DFT results

When the gas-phase ligand exchange Ir(acac)(cod) + TiCl4 → Ir(cod)Cl + Ti(acac)Cl3 (acac: acetylacetonate, cod: 1,5-cyclooctadiene) is calculated with ωB97X-D3(BJ), the molar entropy of the transition structure for elementary step 2 of 2 on the singlet PES relative to the separated reactants (298 K, 1 bar) is -185.8 J/(mol K) and the zero-point vibrational energy (ZPVE) of the transition state relative to the separated reactants for singlet step 2 of 2 is 2.5 kJ/mol.
When the reactant complex of the gas-phase abstraction Al(CH3CH(CH3)O)(CH3)2 + Br → Al(CH3CH(CH3)O)(CH2)(CH3) + HBr (S = 1/2) is calculated with PW6B95-D3(BJ)//ωB97X-D3(BJ) (remark: not checked against measurements), the 298 K enthalpy referenced to the isolated reactants is -130.9 kJ/mol.
When a surface Ru atom (bonded to 9 Ru, and to Ni of the adsorbate; level with the adsorbate-free surface's top heavy atom; one of 2 alike) beside intact adsorbed NiCp2 on clean Ru(0001) surface (at a coverage of 0.99/nm²) is calculated with r²SCAN+rVV10 (remark: partly dissociated, with a bond stretched by over 18%), the shortest Ru–Ru bond length is 2.56 Å, the Ru-Ru bond length (max) is 2.92 Å and the Ru(surface)-Ni(adsorbate) bond distance is 2.35 Å.
When a surface O atom (bonded to 2 Ga, and to Al of the adsorbate; level with the adsorbate-free surface's top heavy atom) beside reacted AlMe3 (split into C2H6Al (on Ga and O) and CH3 (on Ga)) on bare β-Ga2O3(010) (coverage 0.73 per nm²) is calculated with r²SCAN+rVV10 (remark: the surface is metastable, as it has a lower form; other products may be lower), the minimum O–Ga bond length is 1.91 Å, the d_max(O–Ga) is 1.95 Å and the O(surface)-Al(adsorbate) bond distance is 1.76 Å.